AlCdInO4 [R3m, #160], at p = 1.5 GPa by PBE → lattice constant a 3.348 Å, lattice constant c 27.21 Å, density 6.000 g/cm³, mean distance to the nearest neighbour 2.012 Å, shortest distance from O to its first shell of neighbours 1.852 Å, longest distance from O to its first shell of neighbours 2.231 Å
Rb2AgBiCl6 [P4/mmm] by PBE → lattice constant a 5.419 Å, lattice constant c 11.47 Å, density 3.454 g/cm³, mean distance to the nearest neighbour 2.843 Å, shortest distance from Cl to its first shell of neighbours 2.684 Å, longest distance from Cl to its first shell of neighbours 2.710 Å